Computed values

When B substituting for Si at the Σ5 (210)[001] symmetric tilt grain boundary in diamond-cubic Si (substituting for Si 0.8 Å from the boundary plane, charge -1, one solute atom per 0.99 nm²) is calculated with DFT (r2SCAN) (remark: not checked against measurements; no finite-size charge correction), the segregation energy from a substitutional site in bulk Si (negative if bound) is 0.01 eV.